We ran r²SCAN+rVV10 on NH$_{3}$ on a TiN(111) slab whose next N layer is fully exchanged for F (1.08 intact molecules per nm²) (remark: an idealized termination) and found that its shortest nonbonded distance from adsorbate N to surface Ti is 3.50 Å and its largest change in N-H bond length on adsorption is 0.001 Å.